First-principles data

formula	symmetry	case	observed	theory	result
Ni(111) surface	Fm-3m	t_film = 22.3 Å	-	GGA-PBE	density of states within about 0.2 eV of the Fermi level 1.757 states/eV per atom; spin polarisation near the Fermi level -80.30 %; largest spin moment on one atom 0.670 μB
cubic BaF2	Fm-3m	Cs substituting for Ba, 25% Cs	undoped BaF2 (Fm-3m): band gap = 10.6 eV	GGA-PBE	theoretical widest gap near the Fermi level 6.400 eV; theoretical gap between filled and empty levels 0.000 eV
Ag(111) surface	Fm-3m	t_film = 14.0 Å	-	SCC-DFTB (tight binding)	density of states within about 0.2 eV of the Fermi level 0.349 states/eV per atom
Hf2ZrW3N6	P3	-	-	r²SCAN	volume 11.6 Å³ per atom